trigonal tantalum titanium molybdenum carbide (Ta2TiMoC2) (space group P3m1, No. 156), Mn(Ti) center, 1/4 substitution; r2SCAN meta-GGA; lattice constant a 3.070 Å; lattice constant c 9.661 Å; mean distance from the doped site to its 3 nearest neighbours 2.115 Å; change in volume per atom -0.788 %
cubic intermetallic ZrHg3 (space group Pm-3m, No. 221); DFT (PBEsol); lattice constant a 4.369 Å; vs experiment: a = 4.368 Å (L1_2)
tetragonal intermetallic Ni6AlBi (space group P4/mmm, No. 123); DFT (PBEsol); lattice constant a 3.663 Å; lattice constant c 7.236 Å
trigonal ordered WS1.5Se0.5 (space group P-3m1, No. 164), F(S) center (site 2 of 3), 5.56% F doping; PBE+D3(BJ); lattice constant a 3.175 Å; lattice constant c 24.56 Å; mean distance from the doped site to its 3 nearest neighbours 2.299 Å; change in volume per atom -0.695 %
trigonal ordered Mg0.5Zn0.5O (space group P3m1, No. 156), In(Mg) center, doped at 1 in 9, biaxially strained by -1% in the (0001) plane; DFT (PBE); lattice constant a 3.267 Å; lattice constant c 5.350 Å; mean distance from the doped site to its 4 nearest neighbours 2.115 Å; change in volume per atom 1.724 %
InAlAs2 (space group R3m); DFT (PBEsol); lattice constant a 4.157 Å; lattice constant c 40.77 Å
WMoO6 (space group P4mm), Nb substituting for Mo, 1 in 4; r2SCAN meta-GGA; lattice constant a 5.325 Å; lattice constant c 4.013 Å; mean distance from the doped site to its 5 nearest neighbours 1.927 Å; change in volume per atom 1.094 %
monoclinic ordered Hf1.5Ti1.5CN2 (space group Cm, No. 8); r2SCAN meta-GGA; lattice constant a 10.40 Å; lattice constant b 3.134 Å; lattice constant c 8.888 Å